We ran HSE06-D3(BJ) on r2SCAN+rVV10 geometries on a parallel bilayer of HfS2 on GaS in AbbA AbC stacking (sites lettered from the bottom, anions in capitals, strained to a common lattice) (remark: not checked against measurements; sensitive to the layer spacing, which this method didn't relax) and found that its energy difference from the AbbA BcA-stacked bilayer is 98.43 meV per unit cell.

We ran r2SCAN+rVV10 on a parallel bilayer of CdI2-type CaCl2 on InSe with its upper layer shifted 1/6 of the cell's long diagonal from AbbA AbC stacking (sites lettered from the bottom, anions in capitals, strained to a common lattice, AbbA BcA is at 1/3) (remark: not checked against measurements) and found that its energy difference from the AbbA BcA-stacked bilayer is 44.21 meV per unit cell, its vertical separation between the closest atomic planes of neighboring layers is 3.532 Å and its ΔV (top vacuum − bottom vacuum) is 64.7 mV.

We ran LDA on a parallel bilayer of SnS2 on GaSe in AbbA CaB stacking (sites lettered from the bottom, anions in capitals, strained to a common lattice) (remark: not checked against measurements) and found that its energy difference from the AbbA BcA-stacked bilayer is 10.44 meV per unit cell, its vertical separation between the closest atomic planes of neighboring layers is 2.957 Å, its ΔV (top vacuum − bottom vacuum) is -61.1 mV, its interlayer shear mode frequency in the rigid-layer approximation is 16.9 1/cm and its rigid-layer breathing mode frequency is 28.8 1/cm.